{"formula": "Mg₂STe", "sg": "R3m, No. 160", "xc": "HSE06", "remark": "doubtful: it includes the strain energy of another functional's geometry", "energy relative to the P3m1 structure [meV/atom]": 7.48}
{"formula": "ZnHfN₂", "sg": "R-3m, No. 166", "xc": "r²SCAN", "remark": "doubtful: two programs disagree under PBEsol", "energy relative to the P3m1 structure [meV/atom]": 110.2}